Computed values

wurtzite GaN (P63mc), F on N's site next to Zn on Ga's site, charge +1, atom: Zn with 3 N at 1.94 to 1.95 Å and 1 F at 2.43 Å, part of the defect
functional: r²SCAN ΔSCF
remark: such values missed their lab check, which had only other elements
Zn 2p core-level shift with respect to Zn_Ga in the -1 charge state: 1.58 eV
initial-state component of the Zn 2p XPS chemical shift, referenced to zinc substituting for gallium in the -1 charge state: 1.57 eV
Zn 2p XPS shift due to final-state effects (referenced to zinc substituting for gallium in the -1 charge state): 0.01 eV

amorphous Ga-Zn-O with Ga:Zn = 1:1, Zn atom (neighbours O at 1.92, 2.11 and 2.14 Å; H at 1.57 Å; nearest metal Ga at 2.85 Å; 1.57 Å from the defect) at an O vacancy holding one H (charge -1; as H on metal; the missing O was bonded to 1 Ga and 2 Zn; nearest metals Zn at 1.5 Å, Zn at 2.1 Å, Ga at 2.7 Å, Ga at 2.9 Å and Ga at 3.4 Å)
functional: LAK ΔSCF on r²SCAN geometries
remark: not checked against measurements; a learned potential made the glass; metals trap two of the electrons; without the cell's charged background, about 0.2 eV higher per unit of positive charge
Zn 2p core-level binding energy shift relative to the Zn average in the defect-free film: 0.30 eV

amorphous In-Zn-O with In:Zn = 1:5, Zn atom (neighbours O at 1.94, 2.00 and 2.01 Å; H at 1.74 Å; nearest metal Zn at 2.74 Å; 1.74 Å from the defect) at an O vacancy holding one H (charge +1; as H on metal; the missing O was bonded to 2 In and 1 Zn; nearest metals Zn at 2.0 Å, In at 2.1 Å, In at 2.5 Å, Zn at 2.8 Å and Zn at 3.2 Å)
functional: r²SCAN ΔSCF
remark: not checked against measurements; a learned potential made the glass; without the cell's charged background, about 0.2 eV higher per unit of positive charge
Zn 2p core-level binding energy shift relative to the Zn average in the defect-free film: 0.25 eV

amorphous Ga-Zn-O with Ga:Zn = 1:2, Zn atom (with a share of the trapped electrons; neighbours O at 1.96, 1.99 and 2.07 Å; nearest metal Ga at 2.55 Å; 1.65 Å from the defect) at an O vacancy (charge 0; the missing O was bonded to 1 Ga and 3 Zn; nearest metals Ga at 1.4 Å, Zn at 1.6 Å, Zn at 2.2 Å, Zn at 2.3 Å and Zn at 3.2 Å)
functional: LAK ΔSCF on r²SCAN geometries
remark: not checked against measurements; a learned potential made the glass
Zn 2p core-level binding energy shift relative to the Zn average in the defect-free film: -0.48 eV

amorphous In-Zn-O with In:Zn = 1:2, Zn atom (neighbours O at 1.95, 1.98 and 1.99 Å; H at 1.67 Å; nearest metal Zn at 3.00 Å; 1.67 Å from the defect) at an O vacancy holding one H (charge +1; as H on metal; the missing O was bonded to 1 In and 3 Zn; nearest metals Zn at 1.9 Å, Zn at 2.0 Å, In at 2.3 Å, Zn at 2.6 Å and Zn at 3.4 Å)
functional: r²SCAN ΔSCF
remark: not checked against measurements; a learned potential made the glass; without the cell's charged background, about 0.2 eV higher per unit of positive charge
Zn 2p core-level binding energy shift relative to the Zn average in the defect-free film: 0.27 eV

amorphous Ga-Zn-O with Ga:Zn = 1:5, Zn atom (with a share of the trapped electrons; neighbours O at 1.95 and 2.13 Å; H at 1.64 Å; nearest metal Zn at 2.40 Å; 1.6 Å from the defect) at an O vacancy holding one H (charge -1; as H on metal; the missing O was bonded to 1 Ga and 3 Zn; nearest metals Zn at 1.6 Å, Zn at 2.2 Å, Zn at 2.2 Å, Ga at 2.3 Å and Zn at 3.3 Å)
functional: r²SCAN ΔSCF
remark: not checked against measurements; a learned potential made the glass; it may ionize in a larger cell; metals trap two of the electrons, and in HSE06 such forms are almost never as stable as charge +1; without the cell's charged background, about 0.2 eV higher per unit of positive charge
Zn 2p core-level binding energy shift relative to the Zn average in the defect-free film: 0.19 eV

amorphous In-Zn-O with In:Zn = 1:3, Zn atom (neighbours O at 1.88, 1.90 and 1.93 Å; nearest metal Zn at 2.95 Å; 2.45 Å from the defect) at an O vacancy (charge +2; the missing O was bonded to 4 Zn; nearest metals Zn at 1.9 Å, Zn at 2.1 Å, Zn at 2.4 Å, Zn at 2.9 Å and Zn at 2.9 Å)
functional: LAK ΔSCF on r²SCAN geometries
remark: not checked against measurements; a learned potential made the glass; without the cell's charged background, about 0.2 eV higher per unit of positive charge
Zn 2p core-level binding energy shift relative to the Zn average in the defect-free film: 0.62 eV

a-InGaZnO (In:Ga:Zn = 1:3:6), Zn atom (neighbours O at 1.91, 1.95 and 2.08 Å; H at 1.71 Å; nearest metal Zn at 2.58 Å; 1.71 Å from the defect) at an O vacancy holding two H (charge 0; as two H on metals; the missing O was bonded to 4 Zn; nearest metals Zn at 1.8 Å, Zn at 2.1 Å, Zn at 2.4 Å, Zn at 2.8 Å and Ga at 3.4 Å)
functional: HSE06 ΔSCF on r²SCAN geometries
remark: not checked against measurements; a learned potential made the glass
Zn 2p core-level binding energy shift relative to the Zn average in the defect-free film: 0.13 eV

a-InGaZnO (In:Ga:Zn = 1:2:1), Zn atom (with a share of the trapped electrons; neighbours O at 1.95, 1.97 and 2.00 Å; nearest metal In at 2.64 Å; 5.17 Å from the defect) at interstitial H (charge -1; as a hydroxyl; nearest metals In at 2.6 Å, In at 2.6 Å, Ga at 2.7 Å, Ga at 2.8 Å and Ga at 3.0 Å)
functional: LAK ΔSCF on r²SCAN geometries
remark: not checked against measurements; a learned potential made the glass; metals trap two of the electrons, and in HSE06 such forms are almost never as stable as charge +1; includes a lasting rearrangement of the glass; without the cell's charged background, about 0.2 eV higher per unit of positive charge
Zn 2p core-level binding energy shift relative to the Zn average in the defect-free film: 0.08 eV

a-InGaZnO (In:Ga:Zn = 3:1:1), Zn atom (neighbours O at 1.92, 1.98, 2.01 and 2.02 Å; nearest metal Zn at 2.85 Å), defect-free, quenched sample 5
functional: r²SCAN ΔSCF
remark: not checked against measurements; a learned potential made the glass
Zn 2p core-level binding energy shift relative to the Zn average in the defect-free film: 0.12 eV

a-InGaZnO (In:Ga:Zn = 5:1:6), metal atom (of those within 4 Å) whose 1s level changes most at an O vacancy (charge +2)
functional: HSE06 ΔSCF on r²SCAN geometries
remark: not checked against measurements; a learned potential made the glass; without the cell's charged background, about 0.2 eV higher per unit of positive charge; some sites include a lasting rearrangement of the glass
ΔE_B(Zn 2p) relative to the Zn average in the defect-free film (mean of 14 sites where the atom is Zn): 0.57 eV
Zn 2p XPS binding-energy shift from the element's average in the defect-free film (lowest of 14 sites occupied by Zn): -0.32 eV
ΔBE(Zn 2p) relative to the Zn mean in the defect-free film (max of 14 Zn sites): 1.04 eV
mean Zn 2p binding energy of the 5 sites bound to 3 O minus that of all Zn atoms in the defect-free film: 0.93 eV
mean Zn 2p binding energy of the 8 sites bound to 4 O minus that of all Zn atoms in the defect-free film: 0.36 eV

a-InGaZnO (In:Ga:Zn = 3:2:1), Zn atom (neighbours O at 1.98, 2.01, 2.04, 2.12 and 2.22 Å; nearest metal In at 3.06 Å), defect-free, quenched sample 6
functional: r²SCAN ΔSCF
remark: not checked against measurements; a learned potential made the glass
Zn 2p core-level binding energy shift relative to the Zn average in the defect-free film: -0.47 eV

amorphous In-Ga-Zn oxide (In:Ga:Zn = 1:4:1), Zn atom (with a share of the trapped electrons; neighbours O at 1.92, 1.99 and 2.04 Å; nearest metal Zn at 2.51 Å; 1.68 Å from the defect) at an O vacancy (charge 0; the missing O was bonded to 1 In, 1 Ga and 2 Zn; nearest metals Zn at 1.7 Å, In at 1.7 Å, Zn at 1.8 Å, Ga at 2.4 Å and Ga at 3.6 Å)
functional: LAK ΔSCF on r²SCAN geometries
remark: not checked against measurements; a learned potential made the glass
Zn 2p core-level binding energy shift relative to the Zn average in the defect-free film: 0.01 eV

amorphous In-Zn oxide (In:Zn = 1:1), Zn atom (with a share of the trapped electrons; neighbours O at 1.98, 2.02 and 2.10 Å; nearest metal In at 2.72 Å; 4.08 Å from the defect) at interstitial H (charge -1; as a hydroxyl; nearest metals Zn at 2.5 Å, Zn at 2.6 Å, Zn at 2.7 Å, In at 2.9 Å and Zn at 3.2 Å)
functional: r²SCAN ΔSCF
remark: not checked against measurements; a learned potential made the glass; it may ionize in a larger cell; metals trap two of the electrons, and in HSE06 such forms are almost never as stable as charge +1; without the cell's charged background, about 0.2 eV higher per unit of positive charge
Zn 2p core-level binding energy shift relative to the Zn average in the defect-free film: -0.19 eV

a-Al2O3 on a-InGaZn4O7, added Zn atom (bonded to 4 O at 1.92 to 2.11 Å; 2.1 Å into the amorphous Al2O3 from the interface) at Zn on Al's site (charge -1; 2.1 Å into the amorphous Al2O3 from the interface) in a stack
functional: PBEsol ΔSCF on HSE06 geometries
remark: atoms' shifts narrowly missed their lab check; one small model of the interface; includes this model's interface dipole
Zn 2p chemical shift from the average binding energy in the bulk-like region of the amorphous InGaZn4O7 in the absence of the defect: -0.20 eV
ΔE_init(Zn 2p) relative to the mean binding energy inside defect-free a-InGaZn4O7: -0.52 eV
final-state contribution to the Zn 2p core-level shift relative to the mean line inside defect-free amorphous InGaZn4O7: 0.32 eV

amorphous Ga-Zn-O with Ga:Zn = 2:1, Zn atom (neighbours O at 1.87, 1.92, 1.94 and 2.46 Å; nearest metal Ga at 2.82 Å; 2.81 Å from the defect) at interstitial H (charge +1; as a hydroxyl; nearest metals Ga at 2.3 Å, Ga at 2.5 Å, Ga at 2.5 Å, Ga at 2.7 Å and Zn at 2.8 Å)
functional: HSE06 ΔSCF on r²SCAN geometries
remark: not checked against measurements; a learned potential made the glass; includes a lasting rearrangement of the glass; without the cell's charged background, about 0.2 eV higher per unit of positive charge
Zn 2p core-level binding energy shift relative to the Zn average in the defect-free film: 0.66 eV